DFT results

amorphous Ga$_{2}$O$_{3}$ (a-Ga$_{2}$O$_{3}$), Ga atom (bonded to 5 O; 3.07 Å from the defect) at an O vacancy (charge +2; the missing O was bonded to 3 Ga; nearest metals Ga at 2.4 Å, Ga at 2.5 Å, Ga at 2.7 Å, Ga at 3.1 Å and Ga at 3.7 Å)
functional: r2SCAN
remark: such values missed their lab check; a learned potential made the glass; includes a lasting rearrangement of the glass
C_Q(⁷¹Ga): -28.1 MHz
asymmetry parameter of the nuclear quadrupole interaction: 0.17